Calculated properties

rVV10 run on NaBiS2 (I41/amd) finished: harmonic average of the effective mass of holes over crystal directions = 0.136 m_e
rev-vdW-DF2 run on AlB3N3As (Imm2, #44) finished: harmonic average of the effective mass of holes over crystal directions = 0.543 m_e
PBE run on Li5TaO5 (C2/m), +0.8% uniaxial strain along [100] (remark: doubtful) finished: harmonic average of the effective mass of holes over crystal directions = 1.837 m_e
PBE run on Ga2GeSiO7 (Cm) (remark: doubtful: it relaxed to a cell whose proportions differ from the given one's by over 8%) finished: harmonic average of the effective mass of holes over crystal directions = 2.197 m_e
PBE+D3(BJ) run on GeSiO4 (C2, #5), +0.75% biaxial strain in the (001) plane (remark: doubtful) finished: harmonic average of the effective mass of holes over crystal directions = 3.323 m_e
PBE run on MgZn7S8 (P3m1) finished: harmonic average of the effective mass of holes over crystal directions = 0.465 m_e
PBE run on Li3NbS4 (P-43m) finished: harmonic average of the effective mass of holes over crystal directions = 2.132 m_e
PBE run on monoclinic AlNbO4, +1% uniaxial strain along [100], other dimensions held (remark: doubtful) finished: harmonic average of the effective mass of holes over crystal directions = 3.124 m_e